Simulation summary

crystal	symmetry	system	functional	remark	result
ordered Ga$_{0.375}$Al$_{0.625}$As	Pm	neutral vacancy on the As sublattice (site 8 of 8), 32-atom supercell	HSE06	-	calculated gap between the highest occupied and lowest unoccupied levels 0.000 eV
ordered Ge$_{0.25}$Si$_{0.75}$	Pm	P incorporated on the Ge sublattice (next to 4 Si), sublattice concentration 1/8	r2SCAN	-	calculated gap between the highest occupied and lowest unoccupied levels 0.000 eV
CuSnSbSe3	P21/m	neutral Sb-on-Se antisite (next to 3 Cu), 24-atom cell	HSE06	-	calculated gap between the highest occupied and lowest unoccupied levels 0.000 eV
YO	R$\bar{3}$m	neutral vacancy on the O sublattice, 28-atom supercell	HSEsol	-	calculated gap between the highest occupied and lowest unoccupied levels 0.029 eV
UCu$_2$P$_2$O$_{10}$	C2/m	N incorporated on the O sublattice (site 4 of 4), sublattice concentration 1/20	r2SCAN	-	calculated gap between the highest occupied and lowest unoccupied levels 1.200 eV
GaAl$_3$As$_3$Sb	P3m1	neutral Al-on-Sb antisite defect, 32-atom supercell	LDA	-	calculated gap between the highest occupied and lowest unoccupied levels 0.000 eV
Co2B2O5	P-1	-	PBEsol	-	calculated gap between the highest occupied and lowest unoccupied levels 0.050 eV
CuAu-ordered CuInS$_2$	-	Sb incorporated on the In sublattice, doped with 25% antimony	r2SCAN+D3(BJ)	-	calculated gap between the highest occupied and lowest unoccupied levels 0.107 eV
TiMnPtAl	F$\bar{4}$3m	Ta incorporated on the Ti sublattice, sublattice concentration 1/8	AM05	-	calculated gap between the highest occupied and lowest unoccupied levels 0.000 eV
Mg$_4$Zn$_{12}$S$_4$Te$_{11}$I	Cm	-	r2SCAN	-	calculated gap between the highest occupied and lowest unoccupied levels 0.000 eV
4H-Ge	-	Ir at a substitutional site (site 2 of 2), sublattice concentration 1/32	TM	-	calculated gap between the highest occupied and lowest unoccupied levels 0.000 eV
Hg$_{13}$Bi$_2$Se$_9$Te$_6$	Cm	intermediate pair	rMS-RPBEl	-	calculated gap between the highest occupied and lowest unoccupied levels 0.000 eV
epsilon-MoO$_3$	-	Zn incorporated on the Mo sublattice, doped with 25% zinc	B3PW91	-	calculated gap between the highest occupied and lowest unoccupied levels 1.779 eV; net magnetic moment of the simulation cell (spin only) 4 Bohr magnetons; maximum local spin moment 1.445 Bohr magnetons
CdAs$_2$	I4$_1$22	Pb incorporated on the As sublattice, sublattice concentration 1/16	r2SCAN	-	calculated gap between the highest occupied and lowest unoccupied levels 0.000 eV
Na$_2$FeSe$_2$	Ibam	Ga incorporated on the Fe sublattice, sublattice concentration 1/6	PBEsol	not the ground state	calculated gap between the highest occupied and lowest unoccupied levels 0.000 eV
In$_6$Ga$_2$As$_5$Sb$_3$	Cm	Sn incorporated on the Sb sublattice (site 2 of 3), sublattice concentration 1/6	HSE06	-	calculated gap between the highest occupied and lowest unoccupied levels 0.000 eV
In6GaP6Sb	Cm	neutral Ga-on-In antisite (site 2 of 6), 42-atom cell	SCAN+rVV10	-	calculated gap between the highest occupied and lowest unoccupied levels 0.000 eV
ordered CdS$_{0.5}$Se$_{0.5}$	I4$_1$/amd	neutral native Cd interstitial, 32-atom supercell	optB88-vdW	-	calculated gap between the highest occupied and lowest unoccupied levels 0.000 eV
cubic perovskite SrSiO$_3$	-	Mo incorporated on the Sr sublattice, sublattice concentration 1/7	HSE06	-	calculated gap between the highest occupied and lowest unoccupied levels 2.022 eV; net magnetic moment of the simulation cell (spin only) 4 Bohr magnetons; maximum local spin moment 3.396 Bohr magnetons
ordered Ga$_{0.75}$Al$_{0.25}$As	R3m	Pb incorporated on the Al sublattice (site 2 of 2), sublattice concentration 1/6	HSE06	-	calculated gap between the highest occupied and lowest unoccupied levels 0.000 eV
In$_6$NAs$_5$	Cm	-	HSE06	-	calculated gap between the highest occupied and lowest unoccupied levels 0.028 eV
ordered In$_{0.25}$Al$_{0.75}$N	Amm2	neutral vacancy on the Al sublattice (site 2 of 2), 32-atom supercell	RS-DDH	-	calculated gap between the highest occupied and lowest unoccupied levels 1.005 eV; net magnetic moment of the simulation cell (spin only) 3 Bohr magnetons; maximum local spin moment 0.551 Bohr magnetons
β-Al$_2$TiO$_5$	-	Ru incorporated on the Ti sublattice, doped with 16.7% ruthenium	PBEsol	-	calculated gap between the highest occupied and lowest unoccupied levels 0.155 eV
stannite Cu$_2$HgGeS$_4$	-	Be incorporated on the Cu sublattice, sublattice concentration 1/8	HSE06	doubtful: a missing or small moment may come from starting with too little spin, or none	calculated gap between the highest occupied and lowest unoccupied levels 0.000 eV